{"compound": "NbMnAuSnSi", "space_group": "C2/m", "method": "r²SCAN", "formation energy from the elements [eV/atom]": -0.4}
{"compound": "indium niobate", "space_group": "Pnc2, orthorhombic", "method": "r²SCAN", "formation energy from the elements [eV/atom]": -2.5}
{"compound": "LaCu2O4 (lanthanum copper oxide)", "space_group": "C2/c, monoclinic", "method": "r2SCAN+U", "formation energy from the elements [eV/atom]": -1.9}
{"compound": "TaGe9 (tantalum germanide)", "space_group": "Cmcm, orthorhombic", "method": "r²SCAN", "formation energy from the elements [eV/atom]": 0.1}
{"compound": "Cs20P6TeCl14", "space_group": "P-3", "method": "r²SCAN", "formation energy from the elements [eV/atom]": -1.7}
{"compound": "Cu3RuS8", "space_group": "R-3", "method": "optB86b-vdW", "formation energy from the elements [eV/atom]": -0.3}
{"compound": "Ga2TeF4", "space_group": "Pc", "method": "r2SCAN+rVV10", "formation energy from the elements [eV/atom]": -2.3}
{"compound": "GaSi5", "space_group": "R-3m", "method": "r²SCAN", "formation energy from the elements [eV/atom]": 0.0}
{"compound": "LiCu2AsO4", "space_group": "I-42m, tetragonal", "method": "r2SCAN+U+rVV10", "formation energy from the elements [eV/atom]": -1.3}
{"compound": "intermetallic ReFeNi2", "space_group": "P-1, triclinic", "method": "r²SCAN", "formation energy from the elements [eV/atom]": 0.0}
{"compound": "NbTeF2", "space_group": "P-1, triclinic", "method": "r2SCAN+rVV10", "formation energy from the elements [eV/atom]": -2.1}
{"compound": "Ga2Sn2O5 (gallium tin oxide)", "space_group": "C2/m, monoclinic", "method": "r2SCAN+rVV10", "formation energy from the elements [eV/atom]": -1.6}